* K6LiAl3Ge2O12 (P1): DFT (r2SCAN) calculated density 3.12 g/cc, E_compound − E_competing phases 24 meV atom⁻¹, cohesive energy Ec 4.84 eV atom⁻¹
* double perovskite Ca2AlNbO6: DFT (r2SCAN) calculated density 4.44 g/cc, E_compound − E_competing phases -26 meV atom⁻¹, cohesive energy Ec 6.41 eV atom⁻¹
* MnTaTe (F-43m): DFT (r2SCAN) calculated density 11.51 g/cc, E_compound − E_competing phases 431 meV atom⁻¹, cohesive energy Ec 4.46 eV atom⁻¹
* Li3Cd28VSe32 (R3m): r2SCAN+rVV10 calculated density 5.35 g/cc, E_compound − E_competing phases 31 meV atom⁻¹, cohesive energy Ec 2.83 eV atom⁻¹
* La3NTe (Cmcm): r2SCAN+rVV10 calculated density 6.64 g/cc, cohesive energy Ec 5.31 eV atom⁻¹, electronic DOS g(EF) 0.419 per eV per atom
* Na4W11Si18 (I4/mmm): r2SCAN+rVV10 calculated density 8.46 g/cc, E_compound − E_competing phases 66 meV atom⁻¹, cohesive energy Ec 5.77 eV atom⁻¹, electronic DOS g(EF) 0.21 per eV per atom
* Cs2K2Mg3F10 (I4/mmm): DFT (r2SCAN) calculated density 3.96 g/cc, E_compound − E_competing phases 8 meV atom⁻¹, cohesive energy Ec 4.47 eV atom⁻¹
* HgCdBe2Te4 (I-4): DFT (r2SCAN) calculated density 6.20 g/cc, E_compound − E_competing phases 21 meV atom⁻¹, cohesive energy Ec 2.68 eV atom⁻¹
* AlAsO4 (P2/c): DFT (r2SCAN) calculated density 5.22 g/cc, E_compound − E_competing phases 34 meV atom⁻¹, cohesive energy Ec 5.11 eV atom⁻¹ [experiment: AlAsO4 (P3121): density 3.25 g/cm³]
* La3Pd2 (R-3): DFT (r2SCAN) calculated density 7.42 g/cc, E_compound − E_competing phases 23 meV atom⁻¹, cohesive energy Ec 4.67 eV atom⁻¹, electronic DOS g(EF) 1.03 per eV per atom
* ScZr3N4 (Pm-3m): DFT (r2SCAN) calculated density 6.55 g/cc, E_compound − E_competing phases 5 meV atom⁻¹, cohesive energy Ec 7.06 eV atom⁻¹, electronic DOS g(EF) 0.28 per eV per atom
* wolframite-type magnesium tungsten oxide: DFT (r2SCAN) calculated density 6.91 g/cc, E_compound − E_competing phases -91 meV atom⁻¹, cohesive energy Ec 6.15 eV atom⁻¹ [experiment: density 6.89 g/cm³]
* ScIn2O2 (R-3m): DFT (r2SCAN) calculated density 5.99 g/cc, E_compound − E_competing phases 79 meV atom⁻¹, cohesive energy Ec 5.06 eV atom⁻¹, electronic DOS g(EF) 0.24 per eV per atom
* Ca3GeSe2S2 (R-3m): r2SCAN+rVV10 calculated density 3.66 g/cc, E_compound − E_competing phases 56 meV atom⁻¹, cohesive energy Ec 4.61 eV atom⁻¹
* K5Mo4AsO16 (P-1): DFT (r2SCAN) calculated density 3.58 g/cc, E_compound − E_competing phases 17 meV atom⁻¹, cohesive energy Ec 5.03 eV atom⁻¹
* CoIr4Zn2SiB2 (P4/mbm): DFT (r2SCAN) calculated density 14.14 g/cc, E_compound − E_competing phases 35 meV atom⁻¹, cohesive energy Ec 5.69 eV atom⁻¹, electronic DOS g(EF) 0.15 per eV per atom